La on Zr's site next to Ta on Hf's site in HfZrO4 [Pc] (polar orthorhombic phase, Hf and Zr in alternate (001) planes, charge -1, spin 1/2, about C1 symmetry, nucleus: Zr with 7 O at 2.04 to 2.26 Å, 3.45 Å from the atom with the most spin) was studied in DFT-HSE06 (remark: hardly checked against measurements for such a metal; the isotropic part lacks core polarization), where its ⁹¹Zr anisotropic hyperfine coupling constant b (A∥ = a + 2b) equals -0.40 MHz. The vacancy-Ge pair (V_O–Ge_Zr) in monoclinic zirconium oxide [P21/c, no. 14] (charge -1, spin 1/2, on the O site with 3 Zr at a mean 2.09 Å, about C1 symmetry, nucleus: Zr with 6 O at 2.03 to 2.19 Å, 3.5 Å from the atom with the most spin) was studied in DD-PBE0 on HSE06 geometries (remark: the isotropic part lacks core polarization), where its ⁹¹Zr anisotropic hyperfine coupling constant b (A∥ = a + 2b) equals -4.84 MHz.